DFT results

CrAl6 [Cmcm]
functional: r2SCAN
plasma frequency ω_p: 2.10 eV
Fermi-surface rms average of v_F: 2.52 ×10⁵ m/s
bulk resistivity × electron mean free path: 32.1 ×10⁻¹⁶ Ω m²
lowest plasma frequency ω_p: 1.81 eV
largest principal plasma frequency: 2.44 eV
electrical resistivity times electron mean free path (ρ·λ) for transport along the best axis: 25.2 ×10⁻¹⁶ Ω m²

Ba2CoRhGa6 [R-3m]
functional: r2SCAN
plasma frequency ω_p: 1.98 eV
Fermi-surface rms average of v_F: 2.58 ×10⁵ m/s
bulk resistivity × electron mean free path: 34.9 ×10⁻¹⁶ Ω m²
lowest plasma frequency ω_p: 1.93 eV
largest principal plasma frequency: 2.06 eV
electrical resistivity times electron mean free path (ρ·λ) for transport along the best axis: 31.2 ×10⁻¹⁶ Ω m²